Formula	System	Functional	Remark	Result
the gas-phase dissociative electron attachment e⁻ + SiH2Cl2 → SiH2Cl + Cl⁻	-	ωB97M-V//ωB97X-D3(BJ)	not checked against measurements	reaction threshold energy from thermochemistry at 0 K 1.19 eV
[Ge(H3SiO4)(OH)3] dissolved in water	tetrahedral, singlet, ligand bound by 1 O, protonated at O ×3; ligand, in any protonation state: silicate	ωB97M-V/SMD//B3LYP-D4 with no outer waters	-	IAO net charge q(Ge) 1.82 e; net charge on the H3SiO4 ligand from IAO population analysis -0.49 e; mean IAO partial charge on the OH ligands -0.44 e; most positive H atomic charge (IAO) 0.428 e
removal of OH from gaseous PO2(OH) to leave PO2	-	r²SCAN-D4//ωB97X-D3(BJ)	not checked against measurements	BDE at 0 K 4.33 eV
adsorbate-free rutile-type SnO2(110)	reaction Sn(acnac)* + Hacnac(g) → Sn(acnac)2* + H* (on O) (acnac = 4-iminopent-2-en-2-olate) at a top Sn atom (originally bonded to 5 O), 1.29 nm² surface cell	rev-vdW-DF2//r²SCAN+rVV10	not checked against measurements; a state may be metastable; sensitive to the slab's thickness	reaction energy of the ligand uptake step -0.20 eV
the gas-phase reaction Hf(CH3)2Cp2 + cyclo[OSiH2OSiH2OSiH2] → Hf(OSiH2OSiH2OSiH2(cyclo[CHCHCHCHCH]))(CH3)2Cp	second reactant: a molecular model of a siloxane ring of three Si; surface modeled: silica	ωB97X-D3(BJ)	-	Hirshfeld charge on Hf in the product 0.68 e; partial charge on the reaction-site silicon of the product (Hirshfeld) 0.42 e
am-SiO2 with a surface OH concentration of 4.1 per nm²	O atom (in a molecule with no bond to the surface; bonded to C; accepting 2 H bonds from O) of intact adsorbed acetylacetone (enol), 0.69 nm⁻² coverage	HSE06 ΔSCF on r²SCAN+rVV10 geometries	its lab check passed, but had no case like this; one small patch, and a learned potential made the glass; the surface is metastable, as it has a lower form	O 1s core ionization energy (relative to the vacuum level of the surface with no adsorbate, calibrated using one experimental peak) 537.58 eV; XPS chemical shift of O 1s from the substrate component -0.59 eV
surface-bound cyclo[CH2CH2CH2CHCH] on the Si-terminated RhSi(011) slab (MnP-type bulk cell with b < a < c)	-	rev-vdW-DF2	this method missed its lab check	chemisorption or physisorption energy (negative if bound) -1.08 eV; formation energy relative to CH4(g) and H2(g) 3.73 eV
the aqueous cleavage of the Si-Si bond of Si(GeH3)2(OH)-SiH3 (a cluster model of SiGe) by F⁻	3 further explicit waters, etchant at 1 mol/L, associative path	ωB97M-V/SMD//B3LYP-D4	this method missed its lab check	Δ‡G at 25 °C (greatest increase from the reactants or any preceding local minimum) 67.0 kJ mol⁻¹; log10 of the reaction rate per bond in 1/s from the Eyring equation at 25 °C with 1 M etchant 1.0; log k_2 (Eyring, per bond, k_2 in M⁻¹ s⁻¹, 25 °C, infinite dilution) 1.0
sinoite (Si2N2O)	oxygen vacancy complexed with the oxygen vacancy (VO–VO), most favourable atomic arrangement for each defect charge	r2SCAN	not checked against measurements	lowest principal value of the defect elastic dipole, q = +2, Fermi energy at the valence-band maximum (expansion positive) -23.2 eV; elastic dipole tensor, middle principal component, q = +2, E_F at VBM, positive if the defect expands the lattice -1.6 eV; most positive principal value of the elastic dipole tensor for charge state +2, Fermi level pinned at the VBM (positive for an expansive defect) 1.6 eV
AlCl3(ads) on clean Cu(111)	molecular adsorption, coverage 1.14 nm⁻²	r²SCAN+rVV10	this method missed its lab check	adsorption energy per half Al2Cl6 molecule consumed, free Al2Cl6 as reference -0.90 eV
am-InGaZnO4 with a surface OH concentration of 6.9 per nm²	surface O atom (bonded to Ga, and to Si of the adsorbate; level with the adsorbate-free surface's top heavy atom) beside the adsorbed product of the step O-SiH3* + H2O → O-SiH2(OH)* + H2 (earlier: SiH3(NiPr2) binds at O-H and loses NiPr2 as HNiPr2), 0.86 nm⁻² coverage	r²SCAN on r²SCAN+rVV10 geometries	one small patch, and a learned potential made the glass; the surface is metastable, as it has a lower form; the product may have lower forms	O Bader charge (ground state) -1.47 e; atoms-in-molecules (AIM) charge on O with the core vacancy present and its charge counted -0.83 e
clean Ru(0001)	F atom (bonded to 3 Ru of the surface; one of 3 alike) of reacted ClF3 (split into Cl (on Ru) and 3 × F (on Ru)), 0.99 nm⁻² coverage	RPBE ΔSCF on r²SCAN+rVV10 geometries	not checked against measurements; other products may be lower	ΔE_B(F 1s) vs. the mean for inequivalent Cl-bound F in ClF3(g) after adding the work function Φ of the adsorbate-free surface -4.91 eV